Calculated properties

| Crystal | System | Theory | Remark | Result |
|---|---|---|---|---|
| amorphous InGaZnO4 of low density (4.75 g/cm³) | O vacancy (charge +1; the missing O was bonded to 1 In, 1 Ga and 2 Zn; nearest metals Zn at 2.1 Å, Ga at 2.2 Å, In at 2.4 Å, Zn at 2.9 Å and Zn at 2.9 Å) | LAK on r2SCAN geometries | not checked against measurements; a learned potential made the glass; this form is never the stable one in HSE06 | standard deviation of the full EPR spectrum due to In, Ga and H hyperfine splittings 700.3 mT; standard deviation of the complete electron paramagnetic resonance line shape from hyperfine coupling to all indium, gallium and hydrogen nuclei but the single largest contributor 6.5 mT; spin PR (fraction of the ~170-atom supercell) 0.025 |
| Ga-Zn-O in the amorphous phase (Ga:Zn at. ratio 1:1) | O vacancy (charge +1; the missing O was bonded to 2 Ga and 1 Zn; nearest metals Ga at 1.7 Å, Ga at 1.9 Å, Zn at 2.6 Å, Zn at 2.8 Å and Ga at 3.3 Å) | HSE06 on r2SCAN geometries | not checked against measurements; a learned potential made the glass; it may ionize in a larger cell; this form is never the stable one in HSE06 | standard deviation of the full EPR spectrum due to In, Ga and H hyperfine splittings 59.5 mT; standard deviation of the complete electron paramagnetic resonance line shape from hyperfine coupling to all indium, gallium and hydrogen nuclei but the single largest contributor 9.7 mT; spin PR (fraction of the ~160-atom supercell) 0.043 |
| a-InGaZnO (In:Ga:Zn = 1:3:6) | O vacancy holding one H (charge 0; as H on metal; the missing O was bonded to 1 Ga and 2 Zn; nearest metals Ga at 1.7 Å, Zn at 1.8 Å, Zn at 2.2 Å, Zn at 2.6 Å and Ga at 3.2 Å) | HSE06 on r2SCAN geometries | not checked against measurements; a learned potential made the glass; this form is never the stable one in HSE06 | standard deviation of the full EPR spectrum due to In, Ga and H hyperfine splittings 94.1 mT; standard deviation of the complete electron paramagnetic resonance line shape from hyperfine coupling to all indium, gallium and hydrogen nuclei but the single largest contributor 10.4 mT; spin PR (fraction of the ~150-atom supercell) 0.038 |
| amorphous In-Ga-Zn oxide (In:Ga:Zn = 2:1:1) | O vacancy holding one H (charge 0; as H on metal; the missing O was bonded to 3 In and 1 Zn; nearest metals Ga at 1.7 Å, In at 1.8 Å, In at 2.3 Å, Zn at 2.9 Å and In at 3.6 Å) | r2SCAN | not checked against measurements; a learned potential made the glass; this form is never the stable one in HSE06 | standard deviation of the full EPR spectrum due to In, Ga and H hyperfine splittings 110.3 mT; standard deviation of the complete electron paramagnetic resonance line shape from hyperfine coupling to all indium, gallium and hydrogen nuclei but the single largest contributor 59.1 mT; spin PR (fraction of the ~170-atom supercell) 0.041 |
| amorphous In-Zn oxide (In:Zn = 1:1) | O vacancy (charge +1; the missing O was bonded to 1 In and 2 Zn; nearest metals Zn at 1.7 Å, Zn at 1.9 Å, In at 2.1 Å, Zn at 3.4 Å and Zn at 3.5 Å) | HSE06 on r2SCAN geometries | not checked against measurements; a learned potential made the glass; this form is never the stable one in HSE06 | standard deviation of the full EPR spectrum due to In, Ga and H hyperfine splittings 43.1 mT; standard deviation of the complete electron paramagnetic resonance line shape from hyperfine coupling to all indium, gallium and hydrogen nuclei but the single largest contributor 5.6 mT; spin PR (fraction of the ~160-atom supercell) 0.071 |
| a-InGaZnO (In:Ga:Zn = 4:1:1) | O vacancy holding one H (charge 0; as H on metal; the missing O was bonded to 3 In and 1 Ga; nearest metals In at 1.8 Å, In at 1.9 Å, In at 2.5 Å, In at 3.3 Å and In at 3.4 Å) | HSE06 on r2SCAN geometries | not checked against measurements; a learned potential made the glass; it may ionize in a larger cell; this form is never the stable one in HSE06 | standard deviation of the full EPR spectrum due to In, Ga and H hyperfine splittings 258.3 mT; standard deviation of the complete electron paramagnetic resonance line shape from hyperfine coupling to all indium, gallium and hydrogen nuclei but the single largest contributor 176.1 mT; spin PR (fraction of the ~170-atom supercell) 0.049 |
| a-InGaZnO (In:Ga:Zn = 4:2:3) | interstitial H (charge 0; with a neutral H atom or a hole on O) | r2SCAN | not checked against measurements; a learned potential made the glass; such forms are almost never the stable ones; most sites ionize in HSE06 | SD of the complete ESR hyperfine pattern from In, Ga and H (4-site average) 20.7 mT; square root of the second central moment of the full In, Ga and H EPR hyperfine pattern, minimum over 4 sites 16.9 mT; σ of the entire EPR pattern (In, Ga and H hfs), max of 4 sites 25.8 mT; site-to-site scatter (1σ, 4 sites) in the standard deviation of the entire EPR pattern arising from In, Ga and H hyperfine interactions 3.7 mT |
| a-InGaZnO (In:Ga:Zn = 1:3:2) | O vacancy holding one H (charge 0; as H on metal; the missing O was bonded to 2 Ga and 1 Zn; nearest metals Ga at 1.6 Å, Ga at 1.9 Å, Zn at 2.2 Å, Ga at 3.2 Å and Ga at 3.3 Å) | r2SCAN | not checked against measurements; a learned potential made the glass; this form is never the stable one in HSE06 | standard deviation of the full EPR spectrum due to In, Ga and H hyperfine splittings 87.7 mT; standard deviation of the complete electron paramagnetic resonance line shape from hyperfine coupling to all indium, gallium and hydrogen nuclei but the single largest contributor 9.1 mT; spin PR (fraction of the ~170-atom supercell) 0.038 |
| In-Ga-O in the amorphous phase (In:Ga at. ratio 1:1) | O vacancy (charge +1; the missing O was bonded to 1 In and 2 Ga; nearest metals Ga at 1.7 Å, Ga at 1.8 Å, In at 2.5 Å, In at 3.5 Å and In at 3.8 Å) | LAK on r2SCAN geometries | not checked against measurements; a learned potential made the glass; this form is never the stable one in HSE06 | standard deviation of the full EPR spectrum due to In, Ga and H hyperfine splittings 59.8 mT; standard deviation of the complete electron paramagnetic resonance line shape from hyperfine coupling to all indium, gallium and hydrogen nuclei but the single largest contributor 25.6 mT; spin PR (fraction of the ~180-atom supercell) 0.044 |
| amorphous In-Zn oxide (In:Zn = 1:5) | interstitial H (charge 0; as H on metal; nearest metals Zn at 1.7 Å, Zn at 1.7 Å, Zn at 2.6 Å, Zn at 2.8 Å and Zn at 2.9 Å) | HSE06 on r2SCAN geometries | not checked against measurements; a learned potential made the glass; this form is never the stable one in HSE06 | standard deviation of the full EPR spectrum due to In, Ga and H hyperfine splittings 14.5 mT; standard deviation of the complete electron paramagnetic resonance line shape from hyperfine coupling to all indium, gallium and hydrogen nuclei but the single largest contributor 3.5 mT; spin PR (fraction of the ~150-atom supercell) 0.052 |
| In-Zn-O in the amorphous phase (In:Zn at. ratio 2:1) | O vacancy holding two H (charge +1; as two H on metals; the missing O was bonded to 3 In and 1 Zn; nearest metals In at 2.2 Å, In at 2.2 Å, In at 2.5 Å, Zn at 2.6 Å and In at 3.3 Å) | LAK on r2SCAN geometries | not checked against measurements; a learned potential made the glass; the structure isn't a minimum in HSE06; this form is never the stable one in HSE06 | standard deviation of the full EPR spectrum due to In, Ga and H hyperfine splittings 20.7 mT; standard deviation of the complete electron paramagnetic resonance line shape from hyperfine coupling to all indium, gallium and hydrogen nuclei but the single largest contributor 15.5 mT; spin PR (fraction of the ~170-atom supercell) 0.046 |
| Ga-Zn-O in the amorphous phase (Ga:Zn at. ratio 1:5) | O vacancy holding one H (charge 0; as H on metal; the missing O was bonded to 1 Ga and 3 Zn; nearest metals Ga at 1.7 Å, Zn at 2.1 Å, Zn at 2.1 Å, Zn at 2.5 Å and Ga at 3.2 Å) | r2SCAN | not checked against measurements; a learned potential made the glass; this form is never the stable one in HSE06 | standard deviation of the full EPR spectrum due to In, Ga and H hyperfine splittings 86.4 mT; standard deviation of the complete electron paramagnetic resonance line shape from hyperfine coupling to all indium, gallium and hydrogen nuclei but the single largest contributor 1.2 mT; spin PR (fraction of the ~150-atom supercell) 0.039 |
| In-Zn-O in the amorphous phase (In:Zn at. ratio 5:1) | O vacancy holding one H (charge 0; as H on metal; the missing O was bonded to 3 In and 1 Zn; nearest metals Zn at 2.1 Å, In at 2.1 Å, In at 2.2 Å, In at 2.4 Å and In at 3.4 Å) | HSE06 on r2SCAN geometries | not checked against measurements; a learned potential made the glass; it may ionize in a larger cell; this form is never the stable one in HSE06 | standard deviation of the full EPR spectrum due to In, Ga and H hyperfine splittings 454.3 mT; standard deviation of the complete electron paramagnetic resonance line shape from hyperfine coupling to all indium, gallium and hydrogen nuclei but the single largest contributor 12.6 mT; spin PR (fraction of the ~170-atom supercell) 0.032 |
| amorphous In-Ga oxide (In:Ga = 1:5) | interstitial H (charge 0; as H on metal; nearest metals Ga at 2.1 Å, Ga at 2.1 Å, Ga at 2.6 Å, Ga at 3.0 Å and Ga at 3.1 Å) | r2SCAN | not checked against measurements; a learned potential made the glass; this form is never the stable one in HSE06 | standard deviation of the full EPR spectrum due to In, Ga and H hyperfine splittings 22.8 mT; standard deviation of the complete electron paramagnetic resonance line shape from hyperfine coupling to all indium, gallium and hydrogen nuclei but the single largest contributor 7.9 mT; spin PR (fraction of the ~180-atom supercell) 0.022 |
| amorphous Ga2O3 | O vacancy (charge +1; the missing O was bonded to 4 Ga; nearest metals Ga at 1.8 Å, Ga at 2.2 Å, Ga at 2.2 Å, Ga at 2.3 Å and Ga at 3.4 Å) | LAK on r2SCAN geometries | not checked against measurements; a learned potential made the glass; this form is never the stable one in HSE06 | standard deviation of the full EPR spectrum due to In, Ga and H hyperfine splittings 124.0 mT; standard deviation of the complete electron paramagnetic resonance line shape from hyperfine coupling to all indium, gallium and hydrogen nuclei but the single largest contributor 3.6 mT; spin PR (fraction of the ~180-atom supercell) 0.026 |
| a-InGaZnO (In:Ga:Zn = 1:1:4) | O vacancy (charge +1; the missing O was bonded to 4 Zn; nearest metals Zn at 1.9 Å, Zn at 1.9 Å, Zn at 2.7 Å, Zn at 2.7 Å and Zn at 3.4 Å) | LAK on r2SCAN geometries | not checked against measurements; a learned potential made the glass; it may ionize in a larger cell; this form is never the stable one in HSE06 | standard deviation of the full EPR spectrum due to In, Ga and H hyperfine splittings 10.4 mT; standard deviation of the complete electron paramagnetic resonance line shape from hyperfine coupling to all indium, gallium and hydrogen nuclei but the single largest contributor 7.4 mT; spin PR (fraction of the ~160-atom supercell) 0.056 |
| amorphous In-Ga-Zn oxide (In:Ga:Zn = 1:4:1) | O vacancy holding one H (charge 0; as H on metal; the missing O was bonded to 2 Ga and 1 Zn; nearest metals Ga at 1.7 Å, Ga at 2.0 Å, Zn at 2.2 Å, Ga at 3.3 Å and Ga at 3.3 Å) | HSE06 on r2SCAN geometries | not checked against measurements; a learned potential made the glass; it may ionize in a larger cell; this form is never the stable one in HSE06 | standard deviation of the full EPR spectrum due to In, Ga and H hyperfine splittings 112.0 mT; standard deviation of the complete electron paramagnetic resonance line shape from hyperfine coupling to all indium, gallium and hydrogen nuclei but the single largest contributor 39.8 mT; spin PR (fraction of the ~170-atom supercell) 0.038 |
| a-InGaZnO (In:Ga:Zn = 1:2:1) | O vacancy (charge +1; the missing O was bonded to 3 Ga; nearest metals Ga at 1.7 Å, Ga at 1.9 Å, Ga at 2.6 Å, Ga at 3.4 Å and Zn at 3.4 Å) | LAK on r2SCAN geometries | not checked against measurements; a learned potential made the glass; this form is never the stable one in HSE06 | standard deviation of the full EPR spectrum due to In, Ga and H hyperfine splittings 60.7 mT; standard deviation of the complete electron paramagnetic resonance line shape from hyperfine coupling to all indium, gallium and hydrogen nuclei but the single largest contributor 39.6 mT; spin PR (fraction of the ~170-atom supercell) 0.049 |
| In-Zn-O in the amorphous phase (In:Zn at. ratio 1:2) | O vacancy (charge +1; the missing O was bonded to 4 In; nearest metals In at 1.9 Å, In at 2.1 Å, In at 2.5 Å, Zn at 2.9 Å and In at 2.9 Å) | r2SCAN | not checked against measurements; a learned potential made the glass; it may ionize in a larger cell; this form is never the stable one in HSE06 | standard deviation of the full EPR spectrum due to In, Ga and H hyperfine splittings 213.6 mT; standard deviation of the complete electron paramagnetic resonance line shape from hyperfine coupling to all indium, gallium and hydrogen nuclei but the single largest contributor 96.8 mT; spin PR (fraction of the ~160-atom supercell) 0.081 |
| amorphous In-Ga-Zn oxide (In:Ga:Zn = 3:1:1) | O vacancy (charge +1; the missing O was bonded to 4 In; nearest metals In at 2.1 Å, In at 2.2 Å, In at 2.5 Å, In at 2.6 Å and In at 3.6 Å) | LAK on r2SCAN geometries | not checked against measurements; a learned potential made the glass; the structure isn't a minimum in HSE06; this form is never the stable one in HSE06 | standard deviation of the full EPR spectrum due to In, Ga and H hyperfine splittings 258.2 mT; standard deviation of the complete electron paramagnetic resonance line shape from hyperfine coupling to all indium, gallium and hydrogen nuclei but the single largest contributor 145.5 mT; spin PR (fraction of the ~170-atom supercell) 0.055 |
| a-InGaZnO (In:Ga:Zn = 2:1:2) | O vacancy holding one H (charge 0; as H on metal; the missing O was bonded to 3 In and 1 Ga; nearest metals Ga at 1.8 Å, In at 2.4 Å, In at 2.5 Å, In at 2.6 Å and Ga at 3.4 Å) | HSE06 on r2SCAN geometries | not checked against measurements; a learned potential made the glass; it may ionize in a larger cell; this form is never the stable one in HSE06 | standard deviation of the full EPR spectrum due to In, Ga and H hyperfine splittings 148.9 mT; standard deviation of the complete electron paramagnetic resonance line shape from hyperfine coupling to all indium, gallium and hydrogen nuclei but the single largest contributor 21.1 mT; spin PR (fraction of the ~160-atom supercell) 0.022 |
| amorphous In-Ga-Zn oxide (In:Ga:Zn = 5:1:6) | O vacancy holding one H (charge 0; as H on metal; the missing O was bonded to 2 In and 2 Zn; nearest metals In at 1.8 Å, In at 2.0 Å, In at 2.5 Å, Zn at 2.5 Å and Zn at 2.8 Å) | LAK on r2SCAN geometries | not checked against measurements; a learned potential made the glass; it may ionize in a larger cell; this form is never the stable one in HSE06 | standard deviation of the full EPR spectrum due to In, Ga and H hyperfine splittings 280.6 mT; standard deviation of the complete electron paramagnetic resonance line shape from hyperfine coupling to all indium, gallium and hydrogen nuclei but the single largest contributor 76.2 mT; spin PR (fraction of the ~160-atom supercell) 0.067 |
| a-InGaZnO (In:Ga:Zn = 2:3:1) | O vacancy holding two H (charge +1; as H2; the missing O was bonded to 1 In, 2 Ga and 1 Zn; nearest metals Ga at 2.1 Å, Ga at 2.3 Å, In at 2.4 Å, Zn at 2.8 Å and Ga at 3.4 Å) | r2SCAN | not checked against measurements; a learned potential made the glass; this form is never the stable one in HSE06 | standard deviation of the full EPR spectrum due to In, Ga and H hyperfine splittings 110.2 mT; standard deviation of the complete electron paramagnetic resonance line shape from hyperfine coupling to all indium, gallium and hydrogen nuclei but the single largest contributor 52.8 mT; spin PR (fraction of the ~170-atom supercell) 0.034 |
| amorphous-phase In₂O₃ | O vacancy (charge +1; the missing O was bonded to 4 In; nearest metals In at 1.9 Å, In at 2.2 Å, In at 2.2 Å, In at 2.7 Å and In at 4.0 Å) | r2SCAN | not checked against measurements; a learned potential made the glass; it may ionize in a larger cell; this form is never the stable one in HSE06 | standard deviation of the full EPR spectrum due to In, Ga and H hyperfine splittings 357.0 mT; standard deviation of the complete electron paramagnetic resonance line shape from hyperfine coupling to all indium, gallium and hydrogen nuclei but the single largest contributor 30.0 mT; spin PR (fraction of the ~180-atom supercell) 0.048 |
| Ga-Zn-O in the amorphous phase (Ga:Zn at. ratio 5:1) | O vacancy holding one H (charge 0; as H on metal; the missing O was bonded to 2 Ga and 1 Zn; nearest metals Ga at 1.8 Å, Zn at 2.0 Å, Ga at 2.2 Å, Ga at 2.6 Å and Ga at 2.8 Å) | r2SCAN | not checked against measurements; a learned potential made the glass; this form is never the stable one in HSE06 | standard deviation of the full EPR spectrum due to In, Ga and H hyperfine splittings 80.2 mT; standard deviation of the complete electron paramagnetic resonance line shape from hyperfine coupling to all indium, gallium and hydrogen nuclei but the single largest contributor 6.2 mT; spin PR (fraction of the ~170-atom supercell) 0.045 |
| amorphous In-Ga-Zn oxide (In:Ga:Zn = 1:1:2) | interstitial H (charge 0; as H on metal; nearest metals Zn at 1.7 Å, Zn at 2.3 Å, In at 2.7 Å, Ga at 2.7 Å and Zn at 3.0 Å) | HSE06 on r2SCAN geometries | not checked against measurements; a learned potential made the glass; this form is never the stable one in HSE06 | standard deviation of the full EPR spectrum due to In, Ga and H hyperfine splittings 21.0 mT; standard deviation of the complete electron paramagnetic resonance line shape from hyperfine coupling to all indium, gallium and hydrogen nuclei but the single largest contributor 9.2 mT; spin PR (fraction of the ~160-atom supercell) 0.028 |
| Ga-Zn-O in the amorphous phase (Ga:Zn at. ratio 2:1) | O vacancy (charge +1; the missing O was bonded to 1 Ga and 2 Zn; nearest metals Zn at 1.5 Å, Ga at 2.0 Å, Zn at 2.8 Å, Ga at 3.0 Å and Zn at 3.1 Å) | r2SCAN | not checked against measurements; a learned potential made the glass; this form is never the stable one in HSE06 | standard deviation of the full EPR spectrum due to In, Ga and H hyperfine splittings 26.0 mT; standard deviation of the complete electron paramagnetic resonance line shape from hyperfine coupling to all indium, gallium and hydrogen nuclei but the single largest contributor 2.2 mT; spin PR (fraction of the ~170-atom supercell) 0.047 |
| In-Ga-O in the amorphous phase (In:Ga at. ratio 3:1) | O vacancy (charge +1; the missing O was bonded to 1 In and 2 Ga; nearest metals Ga at 1.7 Å, In at 2.1 Å, Ga at 2.1 Å, Ga at 3.2 Å and In at 3.2 Å) | r2SCAN | not checked against measurements; a learned potential made the glass; this form is never the stable one in HSE06 | standard deviation of the full EPR spectrum due to In, Ga and H hyperfine splittings 76.2 mT; standard deviation of the complete electron paramagnetic resonance line shape from hyperfine coupling to all indium, gallium and hydrogen nuclei but the single largest contributor 50.2 mT; spin PR (fraction of the ~180-atom supercell) 0.048 |
| a-InGaZnO (In:Ga:Zn = 5:1:3) | O vacancy (charge +1; the missing O was bonded to 4 In; nearest metals In at 1.9 Å, In at 2.1 Å, In at 2.1 Å, In at 2.5 Å and Zn at 3.2 Å) | r2SCAN | not checked against measurements; a learned potential made the glass; the structure isn't a minimum in HSE06; it may ionize in a larger cell; this form is never the stable one in HSE06 | standard deviation of the full EPR spectrum due to In, Ga and H hyperfine splittings 141.8 mT; standard deviation of the complete electron paramagnetic resonance line shape from hyperfine coupling to all indium, gallium and hydrogen nuclei but the single largest contributor 103.8 mT; spin PR (fraction of the ~170-atom supercell) 0.121 |
| a-InGaZnO (In:Ga:Zn = 3:1:2) | O vacancy (charge +1; the missing O was bonded to 2 In, 1 Ga and 1 Zn; nearest metals In at 1.7 Å, In at 1.9 Å, Ga at 2.2 Å, Zn at 3.0 Å and Ga at 3.4 Å) | HSE06 on r2SCAN geometries | not checked against measurements; a learned potential made the glass; it may ionize in a larger cell; this form is never the stable one in HSE06 | standard deviation of the full EPR spectrum due to In, Ga and H hyperfine splittings 355.2 mT; standard deviation of the complete electron paramagnetic resonance line shape from hyperfine coupling to all indium, gallium and hydrogen nuclei but the single largest contributor 104.5 mT; spin PR (fraction of the ~170-atom supercell) 0.046 |
| In-Ga-O in the amorphous phase (In:Ga at. ratio 1:2) | O vacancy holding one H (charge 0; as H on metal; the missing O was bonded to 2 Ga; nearest metals Ga at 1.6 Å, Ga at 1.9 Å, Ga at 2.6 Å, In at 3.2 Å and Ga at 3.5 Å) | r2SCAN | not checked against measurements; a learned potential made the glass; it may ionize in a larger cell; this form is never the stable one in HSE06 | standard deviation of the full EPR spectrum due to In, Ga and H hyperfine splittings 150.4 mT; standard deviation of the complete electron paramagnetic resonance line shape from hyperfine coupling to all indium, gallium and hydrogen nuclei but the single largest contributor 14.2 mT; spin PR (fraction of the ~180-atom supercell) 0.022 |
| In-Zn-O in the amorphous phase (In:Zn at. ratio 1:3) | interstitial H (charge 0; as H on metal; nearest metals Zn at 1.7 Å, Zn at 2.1 Å, Zn at 2.8 Å, Zn at 3.0 Å and Zn at 3.1 Å) | HSE06 on r2SCAN geometries | not checked against measurements; a learned potential made the glass; the structure isn't a minimum in HSE06; this form is never the stable one in HSE06 | standard deviation of the full EPR spectrum due to In, Ga and H hyperfine splittings 17.8 mT; standard deviation of the complete electron paramagnetic resonance line shape from hyperfine coupling to all indium, gallium and hydrogen nuclei but the single largest contributor 4.0 mT; spin PR (fraction of the ~150-atom supercell) 0.038 |